Simulation summary

Calculations on rhombohedral Y3Sc2 [R-3m, No. 166] with r²SCAN yield a mean Bader charge (Y) of 0.18 e and a mean Bader charge (Sc) of -0.06 e.

With r2SCAN+rVV10, we obtain for triclinic C14H10N4O3 [P-1, No. 2] a mean Bader charge (C) of 0.22 e, a mean Bader charge (H) of 0.17 e, a mean Bader charge (O) of -0.75 e and a mean Bader charge (N) of -0.62 e.

With r²SCAN, we obtain for orthorhombic Sc2Ni8P [Amm2, No. 38] a mean Bader charge (Sc) of 1.67 e, a mean Bader charge (Ni) of -0.34 e and a mean Bader charge (P) of -0.66 e.

With r2SCAN+U, we obtain for cubic Ba2CoReO6 [Fm-3m, No. 225] a mean Bader charge (Ba) of 1.60 e, a mean Bader charge (Co) of 1.42 e, a mean Bader charge (Re) of 2.79 e and a mean Bader charge (O) of -1.24 e.

Calculations on monoclinic Y3GaS [P2_1/m, No. 11] with r2SCAN+rVV10 yield a mean Bader charge (Y) of 1.38 e, a mean Bader charge (Ga) of -2.34 e and a mean Bader charge (S) of -1.79 e.

With r²SCAN, we obtain for monoclinic ordered AuBSe0.5S1.5 [C2, No. 5] a mean Bader charge (Au) of 0.19 e, a mean Bader charge (B) of 1.36 e, a mean Bader charge (Se) of -0.39 e and a mean Bader charge (S) of -0.90 e.

With r²SCAN, we obtain for tetragonal Ta5Mn4Rh [P4/mmm, No. 123] a mean Bader charge (Ta) of 0.81 e, a mean Bader charge (Mn) of -0.72 e and a mean Bader charge (Rh) of -1.18 e.

With r²SCAN, we obtain for tetragonal Y5Ag4Al [P4/mmm, No. 123] a mean Bader charge (Y) of 1.55 e, a mean Bader charge (Ag) of -1.57 e and a mean Bader charge (Al) of -1.46 e.

Calculations on NbO2 [P21/c] with r²SCAN yield a mean Bader charge (Nb) of 2.50 e and a mean Bader charge (O) of -1.25 e.

Calculations on tetragonal SrAgZnGe2 [I-4m2, No. 119] with r²SCAN yield a mean Bader charge (Sr) of 1.40 e, a mean Bader charge (Ag) of -0.31 e, a mean Bader charge (Zn) of 0.19 e and a mean Bader charge (Ge) of -0.64 e.

Calculations on tetragonal FeNi2PtN [P4/mmm, No. 123] with r²SCAN yield a mean Bader charge (Fe) of 1.06 e, a mean Bader charge (Ni) of 0.55 e, a mean Bader charge (Pt) of -0.84 e and a mean Bader charge (N) of -1.31 e.

With r2SCAN+rVV10, we obtain for monoclinic BaEuI4 [C2/c, No. 15] a mean Bader charge (Ba) of 1.52 e, a mean Bader charge (Eu) of 1.48 e and a mean Bader charge (I) of -0.75 e.

With r²SCAN, we obtain for monoclinic Dy2Fe2Si2C [C2/m, No. 12] a mean Bader charge (Dy) of 1.62 e, a mean Bader charge (Fe) of -0.14 e, a mean Bader charge (Si) of -0.75 e and a mean Bader charge (C) of -1.47 e.

Calculations on GdRu2B2 [Fddd] with r²SCAN yield a mean Bader charge (Gd) of 1.67 e, a mean Bader charge (Ru) of -0.48 e and a mean Bader charge (B) of -0.35 e.

Calculations on monoclinic Na3Ag2SbO6 [C2/m, No. 12] with r²SCAN yield a mean Bader charge (Na) of 0.87 e, a mean Bader charge (Ag) of 0.90 e, a mean Bader charge (Sb) of 2.96 e and a mean Bader charge (O) of -1.23 e.

With r²SCAN, we obtain for triclinic NbVAu [P-1, No. 2] a mean Bader charge (Nb) of 0.38 e, a mean Bader charge (V) of 0.47 e and a mean Bader charge (Au) of -0.85 e.

Calculations on rhombohedral Rb2Na2BaSb2 [R-3m, No. 166] with r2SCAN+rVV10 yield a mean Bader charge (Rb) of 0.68 e, a mean Bader charge (Na) of 0.77 e, a mean Bader charge (Ba) of 1.23 e and a mean Bader charge (Sb) of -2.07 e.

With r²SCAN, we obtain for La6CoIr2Pd [R3] a mean Bader charge (La) of 1.14 e, a mean Bader charge (Co) of -1.48 e, a mean Bader charge (Ir) of -1.96 e and a mean Bader charge (Pd) of -1.45 e.

With r²SCAN, we obtain for tetragonal NbVW4 [P4/mmm, No. 123] a mean Bader charge (Nb) of 0.70 e, a mean Bader charge (V) of 0.79 e and a mean Bader charge (W) of -0.37 e.

With r²SCAN, we obtain for Pt2AuZn3 [P4/mmm] a mean Bader charge (Pt) of -0.70 e, a mean Bader charge (Au) of -0.51 e and a mean Bader charge (Zn) of 0.64 e.

With r²SCAN, we obtain for Pt5Zn [C2/m] a mean Bader charge (Pt) of -0.15 e and a mean Bader charge (Zn) of 0.76 e.

With r²SCAN, we obtain for monoclinic Fe4As3 [C2/m, No. 12] a mean Bader charge (Fe) of 0.47 e and a mean Bader charge (As) of -0.63 e.

With r²SCAN, we obtain for tetragonal Ir2SnSi2 [I4/mmm, No. 139] a mean Bader charge (Ir) of -2.23 e, a mean Bader charge (Sn) of 0.60 e and a mean Bader charge (Si) of 1.93 e.

Calculations on WMoSi4 [C2/m] with r²SCAN yield a mean Bader charge (W) of 0.09 e, a mean Bader charge (Mo) of 0.17 e and a mean Bader charge (Si) of -0.06 e.

Calculations on orthorhombic Nb12PtGa3 [Pmmm, No. 47] with r²SCAN yield a mean Bader charge (Nb) of 0.40 e, a mean Bader charge (Pt) of -2.05 e and a mean Bader charge (Ga) of -0.90 e.

With r²SCAN, we obtain for PrMo2Si2C [P4/mmm] a mean Bader charge (Pr) of 1.59 e, a mean Bader charge (Mo) of 0.63 e, a mean Bader charge (Si) of -0.68 e and a mean Bader charge (C) of -1.49 e.

With r²SCAN, we obtain for Rb3B6O10Br [R3m] a mean Bader charge (Rb) of 0.87 e, a mean Bader charge (B) of 2.43 e, a mean Bader charge (O) of -1.64 e and a mean Bader charge (Br) of -0.81 e.

Calculations on tetragonal La2MgRh4Sb3 [P-4m2, No. 115] with r²SCAN yield a mean Bader charge (La) of 1.57 e, a mean Bader charge (Mg) of 1.52 e, a mean Bader charge (Rh) of -1.05 e and a mean Bader charge (Sb) of -0.16 e.

Calculations on Ra2Ge [Pnma] with r²SCAN yield a mean Bader charge (Ra) of 1.07 e and a mean Bader charge (Ge) of -2.14 e.

Calculations on Fr3Ru2O8 [R-3m] with r²SCAN yield a mean Bader charge (Fr) of 0.92 e, a mean Bader charge (Ru) of 2.15 e and a mean Bader charge (O) of -0.88 e.

Calculations on monoclinic Ba5Ga2Bi5 [C2/m, No. 12] with r2SCAN+rVV10 yield a mean Bader charge (Ba) of 1.23 e, a mean Bader charge (Ga) of -0.27 e and a mean Bader charge (Bi) of -1.12 e.

With r²SCAN, we obtain for tetragonal Cr2MnCo [P4mm, No. 99] a mean Bader charge (Cr) of 0.23 e, a mean Bader charge (Mn) of 0.19 e and a mean Bader charge (Co) of -0.66 e.